Computed values

Within DFT (r2SCAN), orthorhombic Ba₂La₃Cu₂CmO₁₀ [Amm2] is found to have a total magnetization of 5 μB per formula unit and a μ_0M_s of 0.22 T. Within r2SCAN+rVV10, monoclinic RbHgPdCl₅ [C2/c] is found to have a Cl 3p PDOS per atom integrated over occupied states of 5.5 and a centre of gravity of the occupied Cl 3p states with respect to the top of the valence band of -2.51 eV. Within DFT (r2SCAN), Ca2Mg3Pd2 [C2/m] is found to have a Pd 4d PDOS per atom integrated over occupied states of 9.7 and a centroid of the occupied Pd 4d PDOS (EF = 0) of -3.07 eV. Na3VO2(HIO6)·5H2O [P-1] was studied in r2SCAN+rVV10, where its effective electron mass at 15° to the ab-plane normal equals 14 m₀. Within DFT (r2SCAN), hexagonal Dy₅Ge₃C [P6₃/mcm] is found to have an average volume per atom of 22 A^3/atom. Within DFT (r2SCAN), Ba5Zr2N6 [C2/c] is found to have an average volume per atom of 24 A^3/atom. rhombohedral AgZn₆Ga [R-3] was studied in DFT (r2SCAN), where its principal component of the electric field gradient at the silver site equals 5.39 ×10²¹ V/m², its electric field gradient asymmetry η at the silver nucleus equals 0.01, its principal component of the electric field gradient at the zinc site equals -3.16 ×10²¹ V/m², its electric field gradient asymmetry η at the zinc nucleus equals 0.92, its Zn quadrupolar coupling magnitude equals 9.33 MHz and its highest pure quadrupole resonance frequency of zinc equals 2.50 MHz. tetragonal Zr₃PdZn₂ [P4mm] was studied in DFT (r2SCAN), where its imaginary part of the dielectric constant due to interband transitions at 0.5 eV equals 49, its imaginary part of the dielectric constant due to interband transitions at 0.75 eV equals 31, its imaginary part of the dielectric constant due to interband transitions at 1 eV equals 38, its imaginary part of the dielectric constant due to interband transitions at 1.25 eV equals 32, its imaginary part of the dielectric constant due to interband transitions at 1.5 eV equals 32 and its imaginary part of the dielectric constant due to interband transitions at 2 eV equals 23. triclinic C₁₄H₁₀ClNO₂ [P-1] was studied in DFT (r2SCAN), where its electronic band gap at the r2SCAN level without SOC equals 3.94 eV. orthorhombic Ni₄Zn₃Ga [Pmma] was studied in DFT (r2SCAN), where its plasma frequency equals 5.44 eV, its RMS Fermi velocity equals 6.17 ×10⁵ m/s, its λ × ρ0 equals 10.8 ×10⁻¹⁶ Ω m², its minimum unscreened plasma frequency equals 4.47 eV, its largest principal value of ωp equals 6.10 eV and its electrical resistivity times electron mean free path (ρ·λ) for transport along the best axis equals 8.23 ×10⁻¹⁶ Ω m². Within DFT (r2SCAN), LaPuN3 [P-1] is found to have an electron effective mass along a direction 13° from [011] of 1.1 m₀, an electron effective mass along a direction 17° from [11−1] of 1.4 m₀ and an electron effective mass along a direction 15° from [1−11] of 3.2 m₀. Within r2SCAN+rVV10 shifted to the HSE06 gap, C14H12O2 [P-1] is found to have a long-wavelength refractive index of 1.76, an ion-clamped dielectric constant of 3.09, an index of refraction at 589 nm of 1.80, a static electronic birefringence of 0.347, a Δn(589 nm) of 0.393 and a V-number of 22. Within r2SCAN+rVV10, triclinic Tl₂PbAuBr₆ [P-1] is found to have an average volume per atom of 33 A^3/atom. rhombohedral MgAl₂SnO₆ [R3] was studied in DFT (r2SCAN), where its computed minimum direct band gap equals 4.19 eV and its computed SOC-corrected band gap equals 4.13 eV. Within r2SCAN+U, RbCaNpBr6 [P-31c] is found to have a shortest Ca–Br bond length of 2.90 Å, a shortest Np–Br bond length of 2.92 Å and a shortest Rb–Br bond length of 3.46 Å. Within DFT (r2SCAN), NbRhIn [Immm] is found to have a density of states at the Fermi level of 0.39 per eV per atom. Rb3SmY2Se6 [C2/m] was studied in r2SCAN+rVV10, where its formation energy from the elements equals -2.0 eV/atom. Within r2SCAN+rVV10 shifted to the HSE06 gap, monoclinic Ba₂SbO₂SI [P2₁/m] is found to have a long-wavelength refractive index of 2.10, an ion-clamped dielectric constant of 4.42, an index of refraction at 589 nm of 2.18, a static electronic birefringence of 0.190, a Δn(589 nm) of 0.230 and a V-number of 19. Within r2SCAN shifted to the HSE06 gap, monoclinic Rb₂CeO₃ [C2/m] is found to have a n(589 nm, E ⊥ ab) of 1.86, a refractive index for 589 nm light polarised parallel to the b-axis of 1.97 and a refractive index at 589 nm for light polarized along a of 1.97. monoclinic Y₂NiGa₃ [Cm] was studied in DFT (r2SCAN), where its imaginary part of the dielectric constant due to interband transitions at 0.5 eV equals 43, its imaginary part of the dielectric constant due to interband transitions at 0.75 eV equals 43, its imaginary part of the dielectric constant due to interband transitions at 1 eV equals 28, its imaginary part of the dielectric constant due to interband transitions at 1.25 eV equals 26, its imaginary part of the dielectric constant due to interband transitions at 1.5 eV equals 23 and its imaginary part of the dielectric constant due to interband transitions at 2 eV equals 18. Within r2SCAN+rVV10, triclinic C₇H₁₁ClN₂O₂S [P-1] is found to have a principal component of the electric field gradient at the sulfur site of 20.3 ×10²¹ V/m², an electric field gradient asymmetry η at the sulfur nucleus of 0.99, a S quadrupolar coupling magnitude of 34.1 MHz, a highest pure quadrupole resonance frequency of sulfur of 19.6 MHz, a principal component of the electric field gradient at the chlorine site of 3.76 ×10²¹ V/m² and an electric field gradient asymmetry η at the chlorine nucleus of 0.11. Within DFT (r2SCAN), tetragonal HfPt₉Al₂ [P4/mmm] is found to have a plasma frequency of 3.53 eV, an RMS Fermi velocity of 3.65 ×10⁵ m/s, a λ × ρ0 of 16.2 ×10⁻¹⁶ Ω m², a minimum unscreened plasma frequency of 3.33 eV, a largest principal value of ωp of 3.63 eV and an electrical resistivity times electron mean free path (ρ·λ) for transport along the best axis of 15.2 ×10⁻¹⁶ Ω m². Within DFT (r2SCAN), orthorhombic Sr₃Ir₂Ga₉ [Immm] is found to have a reflectance (λ = 450 nm) of 49 %, a reflectance (λ = 550 nm) of 52 %, a reflectance (λ = 633 nm) of 54 % and a reflectance (λ = 650 nm) of 54 %. Within DFT (r2SCAN), monoclinic RbAg₂Ca₂F₇ [C2/m] is found to have a shortest Ca–F bond length of 2.20 Å, a shortest Ag–F bond length of 2.36 Å and a shortest Rb–F bond length of 3.02 Å.